Computed values

Q: What does PBEsol+DMFT give for a neutral Si vacancy in BaCuSi2O6 [I4/mmm] (40-atom cell)?
A: The largest long-lived d-shell local moment in the paramagnetic state is 0.002 Bohr magnetons and the max. instantaneous d moment is 0.159 Bohr magnetons.

Task: estimate the PBEsol+DMFT result for Rh₄NiZnIn₂ [P4/mmm].
Answer: largest long-lived d-shell local moment in the paramagnetic state 0.777 Bohr magnetons and max. instantaneous d moment 1.151 Bohr magnetons

Q: What does PBEsol+DMFT give for Hf substituting for Ti (site 2 of 2) in Ca3LaTi4O12 [Pm] (1 in 8)?
A: The largest long-lived d-shell local moment in the paramagnetic state is 0.144 Bohr magnetons and the max. instantaneous d moment is 1.205 Bohr magnetons.

Task: estimate the PBEsol+DMFT result for MgScCrS₄ [Imma].
Answer: largest long-lived d-shell local moment in the paramagnetic state 3.140 Bohr magnetons and max. instantaneous d moment 3.341 Bohr magnetons

Task: estimate the PBEsol+DMFT result for CaIrO3-type NaCoF₃.
Answer: largest long-lived d-shell local moment in the paramagnetic state 2.928 Bohr magnetons and max. instantaneous d moment 2.940 Bohr magnetons

Q: What does PBEsol+DMFT give for nickel at the cobalt position (3-fold site) in CoAg [P-3m1] (25% Ni)?
A: The largest long-lived d-shell local moment in the paramagnetic state is 1.579 Bohr magnetons and the max. instantaneous d moment is 1.851 Bohr magnetons.

Task: estimate the PBEsol+DMFT result for Au substituting for Cu in CuTa2O6 [Imm2] (1 in 4) (remark: doubtful: the run may have ended in a false, metastable or unconverged electronic or spin state).
Answer: largest long-lived d-shell local moment in the paramagnetic state 0.967 Bohr magnetons and max. instantaneous d moment 0.996 Bohr magnetons

Task: estimate the PBEsol+DMFT result for CoCrO4 [Cmcm].
Answer: largest long-lived d-shell local moment in the paramagnetic state 2.813 Bohr magnetons and max. instantaneous d moment 2.855 Bohr magnetons